Computed values

## trigonal HfTi<sub>4</sub>Se<sub>8</sub>Te<sub>2</sub> in No. 164
LDA results
density of states within about 0.4 eV of the Fermi energy: 0.452 states/eV per atom

## HfTi3P2 in I4mm, neutral P vacancy (next to 1 Hf and 8 Ti), 30-atom cell
HSE results
density of states within about 0.4 eV of the Fermi energy: 0.499 states/eV per atom

## Cr in Im-3m, Y substituting for Cr, 1 in 32
r²SCAN results
density of states within about 0.4 eV of the Fermi energy: 0.670 states/eV per atom

## rhombohedral Hf<sub>15</sub>TiIr<sub>8</sub> in No. 166
GGA-PBEsol results
density of states within about 0.4 eV of the Fermi energy: 0.926 states/eV per atom

## Hf2Pt2Se3Te5 in P1, V substituting for Pt (site 2 of 2), 1 in 4
SOGGA results
remark: doubtful: the run may have ended in a false, metastable or unconverged electronic or spin state
density of states within about 0.4 eV of the Fermi energy: 0.387 states/eV per atom
net spin magnetic moment per cell: 0.001 μB
largest local magnetic moment (spin contribution): 0.002 μB

## trigonal Hf<sub>3</sub>S<sub>2</sub>SeTe<sub>3</sub> in No. 157
rVV10 results
density of states within about 0.4 eV of the Fermi energy: 0.239 states/eV per atom

## monoclinic Zr<sub>3</sub>C<sub>2</sub>O in No. 12, substitutional F impurity at the O site, site fraction 1/6
GGA-PBEsol results
density of states within about 0.4 eV of the Fermi energy: 0.272 states/eV per atom

## trigonal TaSn<sub>2</sub>SSe<sub>5</sub> in No. 156
r2SCAN+D3(BJ) results
density of states within about 0.4 eV of the Fermi energy: 0.233 states/eV per atom

## tetragonal Co<sub>3</sub>Si in No. 140, substitutional Zn impurity at the Si site, site fraction 1/8
GGA-PBEsol results
density of states within about 0.4 eV of the Fermi energy: 1.284 states/eV per atom
spin polarization P close to the Fermi level: -45.22 %
net spin magnetic moment per cell: 22.43 μB
largest local magnetic moment (spin contribution): 1.191 μB

## PtBi2Se in R-3m, neutral Se vacancy, 28-atom cell
r2SCAN+SOC results
density of states within about 0.4 eV of the Fermi energy: 0.516 states/eV per atom

## monoclinic Hf<sub>2</sub>ZrTaS<sub>8</sub> in No. 8, substitutional N impurity at the S site (site 6 of 8), site fraction 1/16
optB88-vdW results
density of states within about 0.4 eV of the Fermi energy: 0.206 states/eV per atom

## MoCo2Al in P4/mmm, neutral Mo vacancy, 32-atom cell
GAM results
density of states within about 0.4 eV of the Fermi energy: 0.807 states/eV per atom

## cubic MoMnFeAl in No. 216, substitutional Ti impurity at the Mn site, site fraction 1/8
r²SCAN results
density of states within about 0.4 eV of the Fermi energy: 0.777 states/eV per atom
spin polarization P close to the Fermi level: -29.64 %
net spin magnetic moment per cell: 37.17 μB
largest local magnetic moment (spin contribution): 3.355 μB

## cubic BaPdP in No. 198, neutral P vacancy, calculated in a cell of 24 atoms
AM05 results
density of states within about 0.4 eV of the Fermi energy: 0.456 states/eV per atom

## hexagonal YSi<sub>2</sub> in No. 191, substitutional Cu impurity at the Si site, site fraction 1/16
r2SCAN+D3(BJ) results
density of states within about 0.4 eV of the Fermi energy: 0.443 states/eV per atom

## monoclinic TiSn<sub>3</sub>SAsSe<sub>6</sub> in No. 8, closely spaced impurity pair
HISS results
density of states within about 0.4 eV of the Fermi energy: 0.166 states/eV per atom

## tetragonal PdAu<sub>2</sub>In in No. 123, neutral Pd vacancy, calculated in a cell of 32 atoms
HISS results
density of states within about 0.4 eV of the Fermi energy: 0.300 states/eV per atom

## rhombohedral LiBa<sub>5</sub>Nb<sub>4</sub>O<sub>15</sub> in No. 166, substitutional Ta impurity at the Nb site (3-fold site), site fraction 1/4
r²SCAN results
density of states within about 0.4 eV of the Fermi energy: 0.150 states/eV per atom

## tetragonal LaPdIn<sub>4</sub>Ga<sub>2</sub> in No. 123
r²SCAN results
density of states within about 0.4 eV of the Fermi energy: 0.294 states/eV per atom

## BaCo2Ge2 in I4/mmm
HSE results
density of states within about 0.4 eV of the Fermi energy: 0.219 states/eV per atom

## trigonal Ti<sub>6</sub>Ge<sub>2</sub>Si in No. 157, substitutional As impurity at the Si site, site fraction 1/6
HSE results
density of states within about 0.4 eV of the Fermi energy: 0.419 states/eV per atom

## tetragonal InGa<sub>2</sub>Sn in No. 129
rMS-RPBEl results
remark: doubtful
density of states within about 0.4 eV of the Fermi energy: 0.500 states/eV per atom

## hexagonal Sc<sub>2</sub>ZrAl<sub>6</sub> in No. 191
optPBE-vdW results
density of states within about 0.4 eV of the Fermi energy: 0.388 states/eV per atom

## cubic SrIn<sub>5</sub> in No. 216, neutral interstitial In, calculated in a cell of 24 atoms
r2SCAN+rVV10 results
density of states within about 0.4 eV of the Fermi energy: 0.439 states/eV per atom

## tetragonal ZrIrIn<sub>5</sub> in No. 123
vdW-DF-C09 results
density of states within about 0.4 eV of the Fermi energy: 0.442 states/eV per atom

## tetragonal Mg<sub>5</sub>Rh<sub>4</sub>Pt in No. 123, substitutional Zn impurity at the Pt site, site fraction 1/4
r²SCAN results
density of states within about 0.4 eV of the Fermi energy: 0.472 states/eV per atom

## tetragonal Ti<sub>4</sub>O<sub>5</sub> in No. 87, substitutional Cd impurity at the Ti site, 6.25% Cd doping
r²SCAN results
density of states within about 0.4 eV of the Fermi energy: 0.390 states/eV per atom

## trigonal MgYAl in No. 157
r²SCAN results
density of states within about 0.4 eV of the Fermi energy: 0.327 states/eV per atom

## hexagonal Pt<sub>2</sub>Sn<sub>3</sub> in No. 194, substitutional Sc impurity at the Sn site (10-fold site), 4.17% Sc doping
HSE results
density of states within about 0.4 eV of the Fermi energy: 0.264 states/eV per atom

## Ca2Zn4Ga3Al in C222, In substituting for Ga (5-fold site), 1 in 9
r²SCAN results
density of states within about 0.4 eV of the Fermi energy: 0.313 states/eV per atom

## monoclinic YNi<sub>4</sub>Zn<sub>8</sub> in No. 12
r2SCAN+rVV10 results
density of states within about 0.4 eV of the Fermi energy: 0.490 states/eV per atom

## orthorhombic Cu<sub>2</sub>GeS<sub>3</sub> in No. 44, substitutional Si impurity at the Ge site, site fraction 1/5
optPBE-vdW results
density of states within about 0.4 eV of the Fermi energy: 0.135 states/eV per atom